Simulation summary

Task: estimate the r2SCAN meta-GGA result for cubic gadolinium osmium antimonide (GdOs$_4$Sb$_{12}$) in Im$\bar{3}$.
Answer: calculated band gap 0.0 eV

Q: What does r2SCAN meta-GGA give for hexagonal zirconium platinum phosphide (ZrPtP) in P$\bar{6}$m2?
A: The calculated band gap is 0.0 eV.

Q: What does r2SCAN+rVV10 give for trigonal potassium lithium selenide (KLi$_5$Se$_3$) in P3m1?
A: The calculated band gap is 3.3 eV.

Task: estimate the HSE06 hybrid DFT result for hexagonal potassium hydride (KH) in P6$_3$/mmc.
Answer: calculated band gap 4.5 eV

Q: What does r2SCAN meta-GGA give for ThBC in Cmcm?
A: The calculated band gap is 0.0 eV.

Task: estimate the DD-r2SCANH with spin-orbit coupling result for triclinic Ta(TeO$_3$)$_2$Cl in P$\bar{1}$.
Answer: calculated band gap 4.7 eV

Q: What does HSE06 hybrid DFT give for tetragonal lithium magnesium hydride (Li$_2$MgH$_4$) in I4/mmm?
A: The calculated band gap is 3.3 eV.

Q: What does r2SCANh give for rhombohedral Cd$_2$InAsTe in R3m?
A: The calculated band gap is 0.7 eV.